compound & space group & method & result \\
\hline
NbRhO$_{4}$ & Cmmm & DFT (r2SCAN) & interband ε2 (3 eV) 7.6; interband ε2 (5 eV) 6.1 \\
Ga$_{2}$AuNiSr & P4/nmm & DFT (r2SCAN) & interband ε2 (0.5 eV) 53; interband ε2 (0.75 eV) 46; interband ε2 (1 eV) 44; interband ε2 (1.25 eV) 25; interband ε2 (1.5 eV) 26; interband ε2 (2 eV) 13 \\
Ag$_{4}$RuSc$_{5}$ & P4/mmm & DFT (r2SCAN) & interband ε2 (0.5 eV) 51; interband ε2 (0.75 eV) 18; interband ε2 (1 eV) 12; interband ε2 (1.25 eV) 17; interband ε2 (1.5 eV) 10; interband ε2 (2 eV) 10 \\
ordered Sr$_{0.5}$Ca$_{0.5}$Rh$_{2}$ & F$\bar{4}$3m & DFT (r2SCAN) & interband ε2 (0.5 eV) 61; interband ε2 (0.75 eV) 49; interband ε2 (1 eV) 62; interband ε2 (1.25 eV) 51; interband ε2 (1.5 eV) 38; interband ε2 (2 eV) 18 \\
Pd$_{5}$Sr$_{2}$Si$_{4}$ & Cmce & DFT (r2SCAN) & interband ε2 (0.5 eV) 68; interband ε2 (0.75 eV) 34; interband ε2 (1 eV) 20; interband ε2 (1.25 eV) 16; interband ε2 (1.5 eV) 18; interband ε2 (2 eV) 13 \\
Zn$_{4}$AuPt$_{3}$La$_{2}$ & P$\bar{4}$m2 & DFT (r2SCAN) & interband ε2 (3 eV) 10; interband ε2 (5 eV) 5.4 \\
titanium monoxide & P$\bar{6}$m2 & r²SCAN+U & interband ε2 (0.5 eV) 9.2; interband ε2 (0.75 eV) 7.0; interband ε2 (1 eV) 6.9; interband ε2 (1.25 eV) 12; interband ε2 (1.5 eV) 17; interband ε2 (2 eV) 25 \\
SnCu$_{6}$Sc$_{12}$ & Im$\bar{3}$ & DFT (r2SCAN) & interband ε2 (3 eV) 6.3; interband ε2 (5 eV) 8.3 \\
ordered IrGe$_{0.5}$Si$_{0.5}$ & P2$_{1}$/c & DFT (r2SCAN) & interband ε2 (0.5 eV) 27; interband ε2 (0.75 eV) 15; interband ε2 (1 eV) 13; interband ε2 (1.25 eV) 9.9; interband ε2 (1.5 eV) 8.9; interband ε2 (2 eV) 9.1 \\
LaMgZn2 & P63/mmc & DFT (r2SCAN) & interband ε2 (3 eV) 9.0; interband ε2 (5 eV) 5.7 \\
BaCu3In2 & Cmcm & DFT (r2SCAN) & interband ε2 (3 eV) 9.3; interband ε2 (5 eV) 5.0 \\
MgSnBi2 & I-42d & r²SCAN+rVV10 & interband ε2 (0.5 eV) 3.8; interband ε2 (0.75 eV) 4.3; interband ε2 (1 eV) 7.0; interband ε2 (1.25 eV) 19; interband ε2 (1.5 eV) 17; interband ε2 (2 eV) 8.9 \\
WTa$_{6}$ & C2/m & DFT (r2SCAN) & interband ε2 (0.5 eV) 92; interband ε2 (0.75 eV) 36; interband ε2 (1 eV) 17; interband ε2 (1.25 eV) 11; interband ε2 (1.5 eV) 9.4; interband ε2 (2 eV) 11 \\
Zn$_{2}$Pt$_{9}$Sb & P4/mmm & DFT (r2SCAN) & interband ε2 (0.5 eV) 53; interband ε2 (0.75 eV) 25; interband ε2 (1 eV) 32; interband ε2 (1.25 eV) 35; interband ε2 (1.5 eV) 44; interband ε2 (2 eV) 44 \\
BiSnY$_{2}$ & Cmcm & r²SCAN+rVV10 & interband ε2 (0.5 eV) 17; interband ε2 (0.75 eV) 18; interband ε2 (1 eV) 16; interband ε2 (1.25 eV) 16; interband ε2 (1.5 eV) 13; interband ε2 (2 eV) 15 \\
AuRhFe & Cmcm & DFT (r2SCAN) & interband ε2 (0.5 eV) 82; interband ε2 (0.75 eV) 47; interband ε2 (1 eV) 42; interband ε2 (1.25 eV) 39; interband ε2 (1.5 eV) 32; interband ε2 (2 eV) 24 \\
AlIr$_{4}$Ca$_{2}$Ge$_{3}$ & P$\bar{4}$m2 & DFT (r2SCAN) & interband ε2 (3 eV) 11; interband ε2 (5 eV) 5.8 \\
MnYbGe & P$\bar{6}$2m & DFT (r2SCAN) & interband ε2 (3 eV) 13; interband ε2 (5 eV) 8.2 \\
AuMg$_{4}$Ba & Pmma & DFT (r2SCAN) & interband ε2 (0.5 eV) 71; interband ε2 (0.75 eV) 43; interband ε2 (1 eV) 32; interband ε2 (1.25 eV) 26; interband ε2 (1.5 eV) 24; interband ε2 (2 eV) 15 \\
FeNi2Ir & P4/mmm & DFT (r2SCAN) & interband ε2 (3 eV) 18; interband ε2 (5 eV) 5.5 \\
Zn$_{2}$AuPd$_{6}$ & P4$_{2}$/mnm & DFT (r2SCAN) & interband ε2 (0.5 eV) 61; interband ε2 (0.75 eV) 67; interband ε2 (1 eV) 53; interband ε2 (1.25 eV) 36; interband ε2 (1.5 eV) 27; interband ε2 (2 eV) 18 \\
GaZnAuNb & Pmmm & DFT (r2SCAN) & interband ε2 (0.5 eV) 25; interband ε2 (0.75 eV) 23; interband ε2 (1 eV) 20; interband ε2 (1.25 eV) 16; interband ε2 (1.5 eV) 16; interband ε2 (2 eV) 14 \\
Ir$_{2}$Ca$_{2}$Si & C2/c & DFT (r2SCAN) & interband ε2 (3 eV) 12; interband ε2 (5 eV) 6.3 \\
HgBiSb & C2/m & r²SCAN+rVV10 & interband ε2 (3 eV) 3.3; interband ε2 (5 eV) 3.1 \\